Hf3Cr2FeAu3Si6 (F222) was studied in SOGGA (remark: doubtful: it includes the strain energy of another functional's geometry), where its alloy formation enthalpy from the I-4m2 parent compounds HfFeAuSi₂ and HfCrAuSi₂ equals 9.942 meV/atom.